r2SCAN+DMFT at 600 K with U = 6.2 eV and a fixed double counting run on FeSc [Pm-3m, cubic], u: 6.2, double counting: fixed, bands: r2scan, kelvin: 600 (remark: with mostly assumed scattering) finished: paramagnet's electronic thermal conductivity at 600 K by DMFT = 37.4 W/(m K)